Calculated properties

compound, case, method, shortest Cu–Ni interatomic distance involving the solute [Å], shortest Cu–Al interatomic distance involving the solute [Å], Q_Bader(Cu solute) [e], Voronoi cell volume of the Cu solute [Å³]
Cu substituting for Al at the Σ7 (321)[-111] symmetric tilt grain boundary in CsCl-type NiAl, "most stable site, one solute atom per 0.92 nm²", r²SCAN, 2.43, 2.51, -0.33, 11.9